Computed values

Task: estimate the r2SCAN on r2SCAN+rVV10 geometries result for a surface Hf atom (bonded to 3 O and 3 F, and to F of the adsorbate; 2.7 Å below the adsorbate-free surface's top heavy atom) beside intact adsorbed HF on amorphous HfO2 with 6.7 F per nm² (coverage 0.84 per nm²) (remark: one small patch, and a learned potential made the glass; the surface is metastable, as it has a lower form; at best metastable, as a reacted form is lower; a bond of the surface opens).
Answer: Hf Bader charge (ground state) 2.71 e and Bader charge of Hf with the core hole (hole charge included) 2.89 e

Task: estimate the r2SCAN on r2SCAN+rVV10 geometries result for a Hf atom (in C13H17HfO; bonded to O and 10 C, and to O of the surface) of reacted Hf(MeCp)2Me(OMe) (split into C13H17HfO (on O) and CH3 (on Ru)) on Ru(0001)-(2×2) with 0.25 ML of O in hcp sites (surface concentration Γ = 0.57 nm⁻²) (remark: other products may be lower).
Answer: Hf Bader charge (ground state) 2.31 e, Bader charge of Hf with the core hole (hole charge included) 2.21 e and adsorbate Bader electron gain in the core-hole state (overstates charge transfer) 0.62

Q: What does r2SCAN give for Y on Zr's site next to interstitial H in HfZrO4 in Pc (polar orthorhombic phase, Hf and Zr in alternate (001) planes, charge -2, atom: Hf with 1 H at 2.01 Å and 7 O at 2.02 to 2.26 Å, 2.0 Å from the defect)?
A: The net Bader charge on Hf in the ground state is 2.59 e and the defect-induced change in the Bader charge on hafnium is -0.07 e.

Q: What does r2SCAN give for Hf interstitial in a-Ni$_{50}$Ta$_{50}$ (seeded in the largest open-volume sites and relaxed, site-averaged) (remark: a learned potential made the glass)?
A: The Hf Bader charge at the local minimum is 1.19 e, the volume assigned to hafnium at rest by Bader partitioning of the charge density is 13.9 Å3, the magnetic moment of Hf at rest (not at a saddle point) is 0 μB and the distance from Hf to its nearest neighbor at rest is 2.47 Å.

Task: estimate the r2SCAN on r2SCAN+rVV10 geometries result for a Hf atom (bonded to 4 N) of intact adsorbed Hf(NEt2)4 on clean (110) surface of molybdenum (surface concentration Γ = 0.65 nm⁻²).
Answer: Hf Bader charge (ground state) 2.16 e, Bader charge of Hf with the core hole (hole charge included) 1.85 e and adsorbate Bader electron gain in the core-hole state (overstates charge transfer) 1.08

Q: What does r2SCAN on r2SCAN+rVV10 geometries give for a Hf atom (in C4H13HfN2O; bonded to O and 2 N, and to 3 O of the surface) of the adsorbed product of the step O-Hf(NMe2)3* + H2O → O-Hf(NMe2)2(OH)* + HNMe2 (earlier: Hf(NMe2)4 binds at O-H and loses NMe2 as HNMe2) on hydroxylated hexagonal La$_{2}$O$_{3}$(0001) (10.0 OH/nm²) (surface concentration Γ = 0.83 nm⁻²) (remark: one of several forms of this termination; the surface is metastable, as it has a lower form; the product may have lower forms; a little less sure, as it converged slowly)?
A: The Bader charge of Hf with the core hole (hole charge included) is 2.63 e and the adsorbate Bader electron gain in the core-hole state (overstates charge transfer) is 0.38.